Computed values

With r2SCAN on HSE06 geometries, we obtain for a nearest-neighbor Hf_La–Zr_La pair in hexagonal La2O3 (charge +1, spin 1/2, about Cs symmetry, nucleus: O with 1 Zr at 2.07 Å and 3 La at 2.40 to 2.44 Å, 2.07 Å from the atom with the most spin, mean of 2 alike) (remark: this charge is never the stable one; the sign means little, as η is near 1) an e²qQ/h for ¹⁷O of -0.58 MHz. Calculations on an O atom (bonded to 1 Si at 1.61 Å and 2 Hf at 2.16 to 2.22 Å; 3.9 Å from the defect's centre; 1.0 Å into the amorphous HfO2 from the interface) at an O vacancy with added H (charge -1; 1.5 Å into the amorphous HfO2 from the interface) in a stack of amorphous HfO2 film on amorphous SiO2 with HSE06 ΔSCF (remark: atoms' shifts narrowly missed their lab check; one small model of the interface) yield an O 1s core-level shift (CLS) referenced to the same atom in the defect-free cell of -0.21 eV. Calculations on a nearest-neighbor Al_Ga–Mg_Ga pair in beta-Ga2O3 (charge +1, spin 1, on the Ga site with 6 O at a mean 2.00 Å and the Ga site with 6 O at a mean 2.00 Å, about C1 symmetry, nucleus: Al with 6 O at 1.88 to 2.00 Å, part of the defect, 4.9 Å from the atom with the most spin) with PBEsol on HSE06 geometries (remark: the isotropic part lacks core polarization) yield an isotropic ²⁷Al HFCC of -7.13 MHz and a ²⁷Al dipolar hyperfine coupling b (A∥ = a_iso + 2b) of 0.30 MHz. With r2SCAN+rVV10 on rescaled rev-vdW-DF2 geometries, we obtain for Ga in place of one Si atom 5.3 Å below the Si-terminated ZrSi2(021) surface (axes c < a < b) (remark: the same calculation in rev-vdW-DF2 missed its lab check on pure metals) an energy change on replacing one silicon atom with gallium drawn from gaseous GaH3 less 3/2 H2, the removed atom going to solid silicon of -1.35 eV. Calculations on a nearest-neighbor Ga_Si–Li_i pair in alpha-quartz SiO2 (space group P3221, No. 154) (charge -1, spin 1/2, about C1 symmetry, nucleus: O with 1 Si at 1.58 Å, 1 Li at 1.80 Å and 1 Ga at 2.11 Å, 2.11 Å from the atom with the most spin) with PBEsol on HSE06 geometries (remark: this charge is never the stable one) yield an isotropic hyperfine interaction with the oxygen-17 nucleus of -137 MHz, a ¹⁷O anisotropic hfi parameter (A∥ − a)/2 of -18.6 MHz, an e²qQ/h for ¹⁷O of -2.35 MHz and a Voronoi spin population of the atom of 0.134 electrons. With ωB97M-V//ωB97X-D3(BJ), we obtain for the gas-phase dissociation AsH(NEt2)2⁺ → As(NEt2)2 + H⁺ (remark: not checked against measurements) a 0 K dissociation energy of 9.15 eV. With PBE0-D3(BJ)//ωB97X-D3(BJ), we obtain for the gas-phase ligand-exchange reaction Ga(CH3)3 + SiF4 → Ga(CH3)2F + SiF3CH3 (remark: not checked against measurements) a singlet TS enthalpy relative to isolated reactants (T = 298 K) of 66.6 kJ/mol. Calculations on H2 adsorbed on Si-terminated MnP-type RhSi(011) (axes b < a < c) precovered with 8.8 Cl per nm² (1.58 nm² cell) with RPBE//rev-vdW-DF2 (remark: the same calculation in rev-vdW-DF2 missed its lab check on clean surfaces; it binds differently on the clean surface) yield a coverage-induced change in adsorption energy from the clean surface (positive if weaker) of 0.18 eV. With transition-state theory on r2SCAN+rVV10 with RPBE's prefactor, we obtain for Co/Ni(111) (single adatom, B step, triangular microfacet) (remark: this method missed its lab check on barriers; the adatom is metastable, as it's lower once it enters or rearranges the surface) a hopping rate per path for step descent at 25 °C of 0.62 s⁻¹, a hopping rate per path for step descent at 100 °C of 210 s⁻¹, a hopping rate per path for step descent at 250 °C of 160000 s⁻¹ and a hopping rate per path for step descent at 400 °C of 6.1e+06 s⁻¹. With HSE06 on r2SCAN geometries, we obtain for an O atom (bonded to 4 In; 3.92 Å from the defect) at an O vacancy holding one H (charge +1; as H on metal; the missing O was bonded to 4 In; nearest metals In at 2.0 Å, In at 2.3 Å, In at 2.4 Å, In at 2.8 Å and In at 4.0 Å) in non-crystalline In2O3 (remark: such values missed their lab check; a learned potential made the glass) a NQCC C_Q for ¹⁷O of -4.49 MHz. With DFT (r2SCAN), we obtain for Mg migration by the vacancy mechanism in Nb2N (space group P-31m) (on Nb's site, paired with a vacancy of Nb) (remark: not checked against measurements) an Eb(solute–vacancy), with Eb > 0 for attraction of 0.06 eV. With RPBE//r2SCAN+rVV10, we obtain for the etch step F2(g) → 2 F (each on 1 Ge) (F2 breaking its F-F bond) on bare Ge(111), with adatoms and rest atoms (2×2) (computational cell spanning 1.66 nm² in the surface plane) (remark: not checked against measurements) a reaction energy ΔEr (product relative to isolated reactants) of -6.45 eV.